ferroelectric orthorhombic HfO2, Va_O defect, at the O site with 4 Hf neighbors (average distance 2.18 Å), spin moment 1 μB in the +1 charge state and 0 μB in the 0 charge state, with the +1 charge state in a metastable structure by hybrid DFT (HSE06) (remark: such values missed their lab check) → emission width at 0 K (electron capture at charge +1) 0.47 eV, emission width at 0 K (hole capture at charge 0) 0.48 eV
4H-SiC in P6_3mc, No. 186, N_i defect, spin-polarized, total moment 1 μB at charge state 0 and 0 μB at charge state -1, not the lowest-energy structure but a metastable one at charge state -1 by HISS (remark: such values missed their lab check) → emission width at 0 K (hole capture at charge -1) 0.56 eV
β-Si3N4 in P6_3/m, No. 176, Ge_Si-Va_N associate, at the N site with 3 Si neighbors (average distance 1.73 Å), spin moment 0 μB in the +1 charge state and 1 μB in the 0 charge state, with the +1 charge state in a metastable structure by HISS (remark: such values missed their lab check) → emission width at 0 K (electron capture at charge +1) 0.65 eV, emission width at 0 K (hole capture at charge 0) 0.54 eV
alpha-quartz SiO2, As_Si-Va_O associate, spin-polarized, total moment 1 μB at charge state +2 and 0 μB at charge state +1, not the lowest-energy structure but a metastable one at charge state +1 by hybrid DFT (HSE06) (remark: it has rearranged away from the named sites; an unsure charge correction; such values missed their lab check) → emission width at 0 K (electron capture at charge +2) 0.66 eV
baddeleyite (ZrO2), Os_Zr defect, spin-polarized, total moment 0 μB at charge state -2 and 1 μB at charge state -3, not the lowest-energy structure but a metastable one at charge state -2 by hybrid DFT (HSE06) (remark: a lower electronic state was found; one charge is never the lowest (negative U); such values missed their lab check) → emission width at 0 K (electron capture at charge -2) 0.50 eV
hexagonal GaN, Rh_i defect, spin-polarized, total moment 1 μB at charge state 0 and 0 μB at charge state -1, not the lowest-energy structure but a metastable one at charge state 0 by DD-r²SCAN (remark: such values missed their lab check) → emission width at 0 K (hole capture at charge -1) 0.42 eV
diamond cubic Si, Va_Si-Va_Si associate, total spin moment of 0 μB in the 0 charge state and 1 μB in the -1 charge state by DD-r²SCAN (remark: may be a broken-symmetry spin state; the spin is unsure; such values missed their lab check) → emission width at 0 K (electron capture at charge 0) 0.09 eV, emission width at 0 K (hole capture at charge -1) 0.11 eV